Calculated properties

At the DFT-PBE level, Hf2NbTi3C6 [C2/m, no. 12] shows a density of states within about 0.4 eV of the Fermi energy of 0.213 states/eV per atom.
According to optB88-vdW, a neutral Mo vacancy (site 1 of 2) in WMo2VS8 [Cm] (24-atom cell) has a density of states within about 0.4 eV of the Fermi energy of 0.292 states/eV per atom.
According to DFT-PBE, the (11-20) face of WC-type niobium(III) nitride [P-6m2, no. 187] (8.9 Å film) has a surface energy of 2.86 J/m².
At the PET-OMat-S (machine-learned potential) level, a neutral Cu-on-In antisite in AgCuIn4 [I422, no. 97] (24-atom cell, from the pure elements) shows a formation energy of 0.50 eV.
At the hybrid DFT (HSE06) level, a neutral O vacancy (next to 1 Ti and 1 Zr) in lead zirconate titanate 50/50 [Cm, no. 8] (30-atom cell) shows a calculated largest energy gap near the Fermi level of 1.718 eV and a calculated electronic gap between occupied and empty levels of 1.559 eV.
At the DFT-PBEsol level, the (0 0 1) face of Sc2AlN3 [Immm, no. 71] (18.3 Å film) shows a surface energy of 2.81 J/m².
According to DFT-PBE, a neutral Al vacancy in Ga3AlP4 [P-4m2, no. 115] (32-atom cell) (remark: doubtful) has a total magnetic moment per cell of 0.184 Bohr magnetons and a largest single-site spin moment (m_max) of 0.019 Bohr magnetons.
At the PBE+D3(BJ) level, a sheet of Bi2BrI3Cl2 (remark: doubtful) shows an electron affinity of 4.02 eV.
According to DFT (LDA), Cs2LiGaHF5 [Cm, no. 8] has a CBM effective mass of 1.19 m0.
According to MACE-MPA-0 (machine-learned potential), Hf5CN4 [Immm, no. 71] has an E_form of -1.70 eV/atom.
According to DFT-PBE, the (11-20) surface of HgZnS2 [P3m1] (5.9 Å film) has an electron affinity of 4.10 eV.
According to DFT (LDA), the (100) surface of SnHfO4 [Cmmm] (6.8 Å film) (remark: doubtful: it includes the strain energy of another functional's geometry) has a surface energy of 1.11 J/m².
At the r2SCAN+D3(BJ) level, the (1 0 0) face of Zn5S4Te [I-4m2, no. 119] (7.8 Å film) shows a valence band maximum below the vacuum level of 5.23 eV.
At the DFT (r2SCAN) level, a neutral Mo vacancy in W4MoN5 [P-6m2, no. 187] (40-atom cell, from the pure elements) (remark: doubtful) shows a formation energy of -1.45 eV.
According to MACE-MPA-0 (machine-learned potential), VWTa2Ge2Si6 [I4mm, no. 107] has a GH of 118.6 GPa, a polycrystalline Young's modulus (Hill) of 290.8 GPa, a highest Gamma-point phonon wavenumber of the calculated cell of 341.9 cm^-1 and an energy of mixing ΔE_mix (reference states: WTaGeSi3 and VTaGeSi3, both in space group P4mm) of -0.610 meV/atom.
At the PBEsol+D3 level, the (010) surface of In2Al2PAs3 [Cm] (6.1 Å film) shows an electron affinity of 4.76 eV.
According to DFT-PBEsol, a neutral Co vacancy in RhCo [P-6m2, no. 187] (under +2% of biaxial strain in the (0001) plane, 36-atom cell) has a density of states within about 0.4 eV of the Fermi energy of 1.295 states/eV per atom, a spin polarization near the Fermi level of -9.99 %, a total magnetic moment per cell of 41.65 Bohr magnetons and a largest single-site spin moment (m_max) of 1.963 Bohr magnetons.
According to rev-vdW-DF2, a 2D sheet of tungsten dioxydifluoride [Cmcm, no. 63] (1 layer) has an electron affinity of 6.62 eV.
Experimentally, SiO2 (amorphous) has an ionisation energy of 9.4 eV. According to DFT-PBEsol, the (0001) face of alpha-quartz silicon(IV) oxide (7.3 Å film) has a valence band maximum below the vacuum level of 8.51 eV.
According to DFT-PBEsol, a neutral N vacancy in NbMoN2 [P-6m2] (48-atom cell, from the pure elements) has a formation energy of 0.66 eV.
At the DFT-PBE level, the (001) surface of HfZrO4 [P21/c] (8.1 Å film) shows a calculated band gap of 3.34 eV.
At the HSEsol level, a 2D sheet of arsenic(III) selenide shows a valence band maximum below the vacuum level of 5.49 eV.
At the DFT-PBEsol level, IrCuAl2 [Cmme, no. 67] (under +1.2% of biaxial strain in the (010) plane (on the ordered crystal's own axes)) shows a density of states within about 0.4 eV of the Fermi energy of 0.084 states/eV per atom.
At the rSCAN level, Ta2TiC3 [Immm] (remark: doubtful: it includes the strain energy of another functional's geometry) shows an E_form of -0.91 eV/atom.
At the SCAN level, an Ag substitutional on Sr in fluorite-type strontium difluoride (1 in 8) (remark: doubtful: it includes the strain energy of another functional's geometry) shows a substitutional energy of 9.44 eV.
At the rVV10 level, PbGeF4 [P21, no. 4] shows a density of 6.283 g/cc, a mean nearest-neighbor separation of 2.113 Å, a cell length a of 5.906 Å, a lattice parameter b of 4.096 Å, a lattice parameter c of 7.776 Å and a β (conventional cell) of 91.05 degrees.
At the DFT-PBEsol level, Al2Si2O7 [C2/c, no. 15] shows a mean atomic volume of 10.6 Å^3/atom.
At the WC level, Mg2CdZnO4 [P4/mmm, no. 123] shows a calculated electronic gap between occupied and empty levels of 0.184 eV.
According to rev-vdW-DF2, the (1 0 0) face of BaClBr [P4/nmm, no. 129] (9.9 Å film) (remark: doubtful: it includes the strain energy of another functional's geometry) has a surface energy of 0.32 J/m².
At the MACE-MPA-0 (machine-learned potential) level, Ta2HfNbCo6Ga2 [P3m1] shows an E_form of -0.32 eV/atom.
At the DFT-PBE level, AgTiGe [P-62m, no. 189] shows a mean atomic volume of 17.0 Å^3/atom.
According to PBE+D3(BJ), ZrSnS2Se2 [P2/m] has a mean atomic volume of 23.6 Å^3/atom.